Simulation summary

Formula; Space group; Theory; Result
Li-Cd-Sn compound Li2CdSn; Fm-3m; r²SCAN; "electron phonon coupling lambda 0.90; three lowest branches share of lambda 70 %; superconducting temperature 3.0 K; superconducting temperature anisotropic 3.2 K; superconducting temperature by McMillan's formula 3.5 K; superconducting temperature by Allen and Dynes formula 3.7 K"
strontium tantalum oxide (Sr3Ta4O12); Im-3; r²SCAN; "electron phonon coupling lambda 0.20; three lowest branches share of lambda 6 %; superconducting temperature 0.00 K; superconducting temperature anisotropic 0.00 K; Sommerfeld coefficient with phonon enhancement 9.9 mJ/(K² mol of formula units); states of both spins at Fermi level 0.18 per eV per atom"
rhodium hafnium nitride (RhHf2N2); I4/mmm; PBEsol + spin-orbit coupling; "electron phonon coupling lambda 0.34; three lowest branches share of lambda 47 %; superconducting temperature 0.00 K; superconducting temperature anisotropic 0.34 K; Sommerfeld coefficient with phonon enhancement 4.4 mJ/(K² mol of formula units); states of both spins at Fermi level 0.28 per eV per atom"
fluorite-type yttrium(II) hydride; -; r²SCAN; "electron phonon coupling lambda 0.30; three lowest branches share of lambda 77 %; superconducting temperature 0.00 K; superconducting temperature anisotropic 0.00 K; Sommerfeld coefficient with phonon enhancement 2.0 mJ/(K² mol of formula units); states of both spins at Fermi level 0.22 per eV per atom"